First-principles data

crystal & system & method & remark & BE(C 1s) relative to E_vac of the surface prior to adsorption (single-line experimental calibration) [eV] \\
\hline
(101) surface of α-cristobalite SiO2 with a single-silanol density of 4.9 nm⁻² & C atom (in a molecule with no bond to the surface; bonded to H, 2 C and Hf; one of 8 alike) of intact adsorbed Hf(MeCp)2Me(OMe), 0.61 nm⁻² coverage & PBEsol ΔSCF on r²SCAN+rVV10 geometries & its lab check passed, but had no case like this & 290.04 \\